| Compound | Symmetry | System | Method | Remark | Result |
|---|---|---|---|---|---|
| indium gallium zinc oxide | P2/m | gallium–vacancy defect pair (Ga<sub>Zn</sub>–Vac<sub>In</sub>), ordered cation arrangement, at the In site with 6 O nearest neighbours, mean distance 2.19 Å, net magnetization 1 μB in charge state +1 and 2 μB in charge state 0, metastable structure in charge state +1 | HSE06 | may be a broken-symmetry spin state; one charge is never the lowest (negative U); the same atoms are lower as another defect | configuration coordinate displacement ΔQ for the +1/0 transition 3.37 amu^½ Å; max. atomic displacement, +1/0 0.21 Å |
| 4H-carborundum | - | silicon–hydrogen defect pair (Si<sub>C</sub>–H<sub>i</sub>), h configuration on the C sublattice, M(q = +1) = 0 μ_B, M(q = 0) = 1 μ_B, with the q = +1 state metastable | r2SCAN | one charge is never the lowest (negative U) | configuration coordinate displacement ΔQ for the +1/0 transition 1.73 amu^½ Å; max. atomic displacement, +1/0 1.25 Å |
| interstitial oxygen near the interface between SiO<sub>2</sub> and Si(110) | - | 1.2 Å into the Si from interface 2, bonded to 2 Si at charge 0, bonded to 2 Si at charge -2 | HSE06 | one site in one model; one charge is only metastable; its rebonding leaves an atom further out short of a bond; this method missed its lab check; includes rebonding | configuration coordinate displacement ΔQ for the 0/-2 transition 11.2 amu^½ Å |
| low quartz (silicon(IV) oxide) | - | carbon–fluorine defect pair (C<sub>Si</sub>–F<sub>O</sub>), μ<sub>tot</sub>(q = +1) = 0 μB, μ<sub>tot</sub>(q = 0) = 1 μB, q = 0 in a metastable atomic configuration | DD-r2SCAN | - | configuration coordinate displacement ΔQ for the +1/0 transition 2.69 amu^½ Å; max. atomic displacement, +1/0 0.19 Å |
| V_As near the HfO<sub>2</sub>/GaAs(001) interface (Ga-terminated GaAs) | - | IF 1, upper cation-terminated (001) GaAs face against HfO<sub>2</sub>, depth 4.7 Å in GaAs, NN: 4 Ga | HSE06 | one site in one model; not converged with the cell's size; this method missed its lab check; includes rebonding | configuration coordinate displacement ΔQ for the +1/-1 transition 10.8 amu^½ Å |
| rutile germanium(IV) oxide | P4<sub>2</sub>/mnm | germanium-site iron, μ<sub>tot</sub>(q = 0) = 4 μB, μ<sub>tot</sub>(q = -1) = 5 μB, q = 0 in a metastable atomic configuration | r2SCAN | a lower electronic state was found | configuration coordinate displacement ΔQ for the 0/-1 transition 1.18 amu^½ Å; max. atomic displacement, 0/-1 0.10 Å |
| rutile titanium(IV) oxide | - | titanium-site manganese, total magnetic moment 4 μB for q = -1 and 5 μB for q = -2 | r2SCAN | depends on the cell's size | configuration coordinate displacement ΔQ for the -1/-2 transition 1.82 amu^½ Å; max. atomic displacement, -1/-2 0.14 Å |
| elemental silicon | - | aluminum–carbon defect pair (Al<sub>Si</sub>–C<sub>i</sub>), μ<sub>tot</sub>(q = 0) = 1 μB, μ<sub>tot</sub>(q = -1) = 0 μB, q = -1 in a metastable atomic configuration | HSE06 | - | configuration coordinate displacement ΔQ for the 0/-1 transition 0.89 amu^½ Å; max. atomic displacement, 0/-1 0.08 Å |
| interstitial O near the interface of Al2O3 on cation-terminated In0.5Ga0.5As(001) | - | 0.7 Å into the In0.5Ga0.5As from interface 2, the lower cation-terminated (001) face of In0.5Ga0.5As against Al2O3, bonded to 1 As + 1 In at charge +2, bonded to 1 Al + 1 Ga + 1 In at charge -2 | HSE06 | one site in one model; includes a wider rearrangement of the stack; the defect moves or rebonds away from this site; a charge may be bound only by the small cell; its depth differs with its charge; this method missed its lab check; includes rebonding | configuration coordinate displacement ΔQ for the 0/-2 transition 25.2 amu^½ Å |
| H_i in the interface region of HfO<sub>2</sub> on In-terminated InP(001) | - | 4.3 Å into the amorphous HfO2 from interface 1, the upper cation-terminated (001) face of InP against HfO2, bonded to 1 O at charge +1, bonded to 3 Hf at charge -1 | HSE06 | one site in one model; one charge is only metastable; includes a wider rearrangement of the stack; its depth differs with its charge; this method missed its lab check; includes rebonding | configuration coordinate displacement ΔQ for the +1/-1 transition 19.4 amu^½ Å |
| m-hafnium(IV) oxide | - | barium–hydrogen defect pair (Ba<sub>Hf</sub>–H<sub>i</sub>), μ<sub>tot</sub>(q = 0) = 1 μB, μ<sub>tot</sub>(q = -1) = 0 μB, q = -1 in a metastable atomic configuration | r2SCAN | one charge is never the lowest (negative U) | configuration coordinate displacement ΔQ for the 0/-1 transition 5.00 amu^½ Å; max. atomic displacement, 0/-1 0.30 Å |
| β-Ga2O3 | C2/m | Au on Ga's site, on the Ga site with 6 O neighbours at a mean 2.00 Å, net spin 1 μB at charge -1 and 0 μB at charge -2 | r2SCAN | it has rearranged away from the named sites | configuration coordinate displacement ΔQ for the -1/-2 transition 14.71 amu^½ Å; max. atomic displacement, -1/-2 1.00 Å |
| cubic diindium trioxide | - | carbon–hydrogen defect pair (C<sub>O</sub>–H<sub>i</sub>), μ<sub>tot</sub>(q = +3) = 0 μB, μ<sub>tot</sub>(q = +2) = 1 μB, q = +3 in a metastable atomic configuration | DD-r2SCAN | it has rearranged away from the named sites; one charge is never the lowest (negative U) | configuration coordinate displacement ΔQ for the +3/+2 transition 3.95 amu^½ Å; max. atomic displacement, +3/+2 0.37 Å |
| diamond (carbon) | - | aluminum-vacancy complex (Al<sub>C</sub>–Vac<sub>C</sub>), total magnetic moment 1 μB for q = -2 and 0 μB for q = -3 | DD-r2SCAN | an unsure charge correction | configuration coordinate displacement ΔQ for the -2/-3 transition 0.24 amu^½ Å; max. atomic displacement, -2/-3 0.02 Å |
| near-interface H_i at the GaN(1-100)/SiO<sub>2</sub> interface | - | 2.9 Å from interface 2 in a-SiO<sub>2</sub>, bonded to 1 O for q = +1 and to 2 Ga for q = -1 | HSE06 | one site in one model; one charge is only metastable; its depth differs with its charge; this method missed its lab check; includes rebonding | configuration coordinate displacement ΔQ for the +1/-1 transition 6.6 amu^½ Å |
| zinc monoxide | - | oxygen-site sulfur, total magnetic moment 0 μB for q = +2 and 1 μB for q = +1 | HISS | one charge is never the lowest (negative U) | configuration coordinate displacement ΔQ for the +2/+1 transition 9.38 amu^½ Å; max. atomic displacement, +2/+1 1.12 Å |
| monoclinic zirconium(IV) oxide | - | carbon interstitial defect, total magnetic moment 1 μB for q = +1 and 0 μB for q = 0 | DD-r2SCAN | one charge is never the lowest (negative U) | configuration coordinate displacement ΔQ for the +1/0 transition 2.00 amu^½ Å; max. atomic displacement, +1/0 0.25 Å |
| cubic yttrium sesquioxide | - | yttrium-site tin, at the Y site with 6 O neighbors (average distance 2.28 Å), spin moment 1 μB in the -2 charge state and 0 μB in the -3 charge state | HSE06 | one charge is never the lowest (negative U) | configuration coordinate displacement ΔQ for the -2/-3 transition 2.29 amu^½ Å; max. atomic displacement, -2/-3 0.17 Å |
| theta-aluminum(III) oxide | - | aluminum vacancy defect, at the Al site with 4 O neighbors (average distance 1.77 Å), spin moment 3 μB in the 0 charge state and 2 μB in the -1 charge state | DD-r2SCAN | the spin is unsure | configuration coordinate displacement ΔQ for the 0/-1 transition 1.78 amu^½ Å; max. atomic displacement, 0/-1 0.20 Å |
| interstitial-type O defect near the interface of an orthorhombic HfO<sub>2</sub>(100) layer on non-crystalline SiO<sub>2</sub> | - | 1.2 Å inside a-SiO<sub>2</sub> from interface 1, coordinated by 2 O (q = +2) or by 1 Hf and 1 Si (q = -2) | HSE06 | one site in one model; includes a wider rearrangement of the stack; the defect moves or rebonds away from this site; its depth differs with its charge; this method missed its lab check; includes rebonding | configuration coordinate displacement ΔQ for the +2/+1 transition 9.1 amu^½ Å |
| O vacancy near the interface of nitrided SiO2 on 4H-SiC(11-20) | - | distance to interface 1 = 2.6 Å, in a-SiO<sub>2</sub>, Si coordination number 2 | HSE06 | one site in one model; one charge is only metastable; its rebonding leaves an atom further out short of a bond; not converged with the cell's size; this method missed its lab check; includes rebonding | configuration coordinate displacement ΔQ for the +2/0 transition 18.5 amu^½ Å |
| aluminium nitride | - | aluminum-site potassium, total magnetic moment 1 μB for q = +1 and 0 μB for q = 0 | HSE06 | the spin is unsure; may be a broken-symmetry spin state | configuration coordinate displacement ΔQ for the +1/0 transition 1.90 amu^½ Å; max. atomic displacement, +1/0 0.20 Å |
| interstitial H near the interface of amorphous SiO2 on monolayer MoS2 | - | 0.4 Å into the monolayer MoS2 from interface 2, bonded to 1 O at charge +1, bonded to 1 S at charge -1 | HSE06+D3(BJ) | one site in one model; includes a wider rearrangement of the stack; this method missed its lab check; includes rebonding | configuration coordinate displacement ΔQ for the +1/-1 transition 6.8 amu^½ Å |
| A-type lanthanum sesquioxide | - | lanthanum-site carbon, μ<sub>tot</sub>(q = -1) = 0 μB, μ<sub>tot</sub>(q = -2) = 1 μB, q = -1 in a metastable atomic configuration | HISS | it has rearranged away from the named sites; one charge is never the lowest (negative U); the same atoms are lower as another defect | configuration coordinate displacement ΔQ for the -1/-2 transition 3.23 amu^½ Å; max. atomic displacement, -1/-2 0.28 Å |